{"formula": "SnS", "case": "isolated sheet", "xc": "PBE", "ionisation energy [eV]": 4.72}
{"formula": "MoSeTe", "case": "isolated sheet, biaxially strained in plane by +4.8%", "xc": "PBE", "remark": "doubtful", "ionisation energy [eV]": 5.38}
{"formula": "SnTe", "case": "sheet, +1.5% uniaxial strain in its plane, at right angles to a shortest lattice vector", "xc": "PBE", "remark": "doubtful: the k-points may have missed a band edge, or a crossing of bands", "ionisation energy [eV]": 4.11}
{"formula": "GaBCO", "case": "isolated sheet, at the lattice parameters of AlBCO", "xc": "LDA", "remark": "doubtful", "ionisation energy [eV]": 6.66}
{"formula": "BiAsSe2Te", "case": "isolated sheet, biaxially strained in plane by -1%", "xc": "HSE03", "remark": "doubtful", "ionisation energy [eV]": 6.04}
{"formula": "GeSb2Te4", "case": "isolated sheet", "xc": "PBE", "remark": "doubtful", "ionisation energy [eV]": 4.28}
{"formula": "WS2", "case": "isolated sheet", "xc": "rev-vdW-DF2", "ionisation energy [eV]": 5.85}
{"formula": "AuHO2", "case": "isolated sheet, uniaxial ε = -0.75% along the shortest lattice translation", "xc": "PBEsol", "remark": "doubtful", "ionisation energy [eV]": 6.45}
{"formula": "ScGeBiSe4", "case": "sheet", "xc": "PBEsol", "remark": "doubtful", "ionisation energy [eV]": 6.24}
{"formula": "WRe2S3Se3", "case": "sheet, -2% biaxial strain in its plane", "xc": "PBE", "remark": "doubtful", "ionisation energy [eV]": 4.39}
{"formula": "ordered WS1.5Se0.5", "case": "isolated sheet, biaxially strained in plane by +1%", "xc": "MS2", "remark": "doubtful", "ionisation energy [eV]": 5.87}
{"formula": "SnSe2", "case": "isolated sheet, biaxially strained in plane by +0.5%", "xc": "PBE", "ionisation energy [eV]": 6.09}
{"formula": "ordered SnS0.75Se0.25", "case": "isolated sheet, biaxially strained in plane by +2.25%", "xc": "PBE", "remark": "doubtful", "ionisation energy [eV]": 4.42}
{"formula": "Sb2Se2Te", "case": "isolated sheet, biaxially strained in plane by -1.5%", "xc": "PBE", "remark": "doubtful", "ionisation energy [eV]": 5.39}
{"formula": "ordered Ge0.5Sn0.5Se2", "case": "isolated sheet, biaxially strained in plane by +1.6%", "xc": "LDA", "ionisation energy [eV]": 6.04}
{"formula": "VSeTe", "case": "isolated sheet, biaxially strained in plane by +1%", "xc": "PBE", "ionisation energy [eV]": 5.30}